compound; case; theory; remark; Mo 3d5/2 binding energy (referenced to the Fermi level, calibrated to one measured line) [eV]; Mo 3d5/2 BE shift from the substrate signal [eV]
adsorbate-free Mo (110) facet; "surface Mo atom (bonded to 10 Mo, and to Cl of the adsorbate; level with the adsorbate-free surface's top heavy atom; one of 7 alike) beside the adsorbed product of the step WCl5 → WCl4* + Cl*, surface coverage 0.89 nm⁻²"; PBEsol ΔSCF on r²SCAN+rVV10 geometries; "its lab check passed, but had no case like this; the product may have lower forms"; 227.70; -0.19